First-principles data

compound  case  theory  remark  energy required to break the bond at T = 0 K [eV]
gas-phase dissociation HNEtMe → CH3NHCHCH3 + H  parent molecule: ethylmethylamine  CCSD(T)//ωB97X-D3(BJ)  not checked against measurements  3.88
gas-phase dissociation GeMeI3 → GeMeI2 + I  -  PBE0-D3(BJ)//ωB97X-D3(BJ)  not checked against measurements  2.61
dissociation of InHF into InH and F in the gas phase  -  r2SCAN-D4//ωB97X-D3(BJ)  not checked against measurements  3.82
TiCl₃(NH₂)(g) dissociating to TiCl₃(g) and NH₂(g)  -  ωB97M-V//ωB97X-D3(BJ)  not checked against measurements; unsure, as CCSD(T) disagrees  3.20
gas-phase dissociation Ir(hfac)(CO) → Ir(CO) + hfac  hfac: hexafluoroacetylacetonato  PBE0-D3(BJ)//ωB97X-D3(BJ)  not checked against measurements  3.75
Ru(C₂H₄)(CO)₄(g) dissociating to Ru(C₂H₄)(CO)₃(g) and CO(g)  -  ωB97M-V//ωB97X-D3(BJ)  not checked against measurements  1.42
dissociation of TiF₂(OH)₂ into TiF(OH)₂ and F in the gas phase  -  B2GP-PLYP-D3(BJ)//ωB97X-D3(BJ)  not checked against measurements  5.75
dissociation of TeHBr into TeH and Br in the gas phase  -  PBE0-D3(BJ)//ωB97X-D3(BJ)  not checked against measurements  2.09
gas-phase dissociation HfCl(NMe2)2 → Hf(NMe2)2 + Cl  -  PBE0-D3(BJ)//ωB97X-D3(BJ)  not checked against measurements  5.31
dissociation of BBr₃(CO) into BBr₂(CO) and Br in the gas phase  -  PBE0-D3(BJ)//ωB97X-D3(BJ)  not checked against measurements  2.63
the gas-phase dissociation W(CO)4(NCMe) → W(CO)4 + MeCN  NCMe: acetonitrile  PBE0-D3(BJ)//ωB97X-D3(BJ)  not checked against measurements  1.66
the gas-phase dissociation AsFBr → AsBr + F  -  B2GP-PLYP-D3(BJ)//ωB97X-D3(BJ)  not checked against measurements  4.27
Ru(C₂H₄)(CO)₂(g) dissociating to Ru(CO)₂(g) and C₂H₄(g)  -  PBE0-D3(BJ)//ωB97X-D3(BJ)  not checked against measurements  1.66
the gas-phase dissociation CFCl2I → CCl2I + F  -  B2GP-PLYP-D3(BJ)//ωB97X-D3(BJ)  not checked against measurements  4.30
dissociation of HN₃ into NNN and H in the gas phase  parent molecule: hydrazoic acid  B2GP-PLYP-D3(BJ)//ωB97X-D3(BJ)  not checked against measurements  3.83
gas-phase dissociation Ir(hfac)(CO) → Ir(hfac) + CO  hfac: hexafluoroacetylacetonato  PBE0-D3(BJ)//ωB97X-D3(BJ)  not checked against measurements  3.13
the gas-phase dissociation BMe2(OiPr) → BMe(OiPr) + CH3  -  B2GP-PLYP-D3(BJ)//ωB97X-D3(BJ)  not checked against measurements  4.25
gas-phase dissociation SiMe3(CH2tBu) → SiMe3 + CH2tBu  -  ωB97M-V//ωB97X-D3(BJ)  not checked against measurements  3.86
dissociation of WHCl₄ into WHCl₃ and Cl in the gas phase  -  CCSD(T)//ωB97X-D3(BJ)  not checked against measurements  2.85
dissociation of TaClBr₂ into TaBr₂ and Cl in the gas phase  -  ωB97M-V//ωB97X-D3(BJ)  not checked against measurements; a ground state's spin is unsure  4.81
the gas-phase dissociation GaCl(OH) → Ga(OH) + Cl  -  B2GP-PLYP-D3(BJ)//ωB97X-D3(BJ)  not checked against measurements  2.12
gas-phase dissociation HfCl4(py) → HfCl3(py) + Cl  py: pyridine  B2GP-PLYP-D3(BJ)//ωB97X-D3(BJ)  not checked against measurements  4.87
Ga(SiH₃)₃(g) dissociating to Ga(SiH₃)₂(g) and SiH₃(g)  -  PBE0-D3(BJ)//ωB97X-D3(BJ)  not checked against measurements  2.76
dissociation of WO₂S into WO₂ and S in the gas phase  -  r2SCAN-D4//ωB97X-D3(BJ)  not checked against measurements  4.64
gas-phase dissociation Ru(allyl)(CO)2 → Ru(allyl)(CO) + CO  -  r2SCAN-D4//ωB97X-D3(BJ)  not checked against measurements  2.31
gas-phase dissociation InH3(py) → InH3 + pyridine  py: pyridine  CCSD(T)//ωB97X-D3(BJ)  not checked against measurements  0.87
the gas-phase dissociation MoBr → Mo + Br  -  PBE0-D3(BJ)//ωB97X-D3(BJ)  not checked against measurements; includes a large, rough spin-orbit shift  3.20
dissociation of IrO₂Cl₂ into IrO₂Cl and Cl in the gas phase  -  PBE0-D3(BJ)//ωB97X-D3(BJ)  not checked against measurements  1.51
the gas-phase dissociation GaHMeCl → GaHMe + Cl  -  B2GP-PLYP-D3(BJ)//ωB97X-D3(BJ)  not checked against measurements  4.63
dissociation of TiCl₄(NH₃) into TiCl₃(NH₃) and Cl in the gas phase  -  r2SCAN-D4//ωB97X-D3(BJ)  not checked against measurements  3.64
dissociation of TiCl₂(OH)₂ into TiCl(OH)₂ and Cl in the gas phase  -  CCSD(T)//ωB97X-D3(BJ)  not checked against measurements; some of this molecule's thresholds have a large triples correction  4.09
the gas-phase dissociation CF3SH → CF2SH + F  parent molecule: trifluoromethanethiol  r2SCAN-D4//ωB97X-D3(BJ)  not checked against measurements  5.02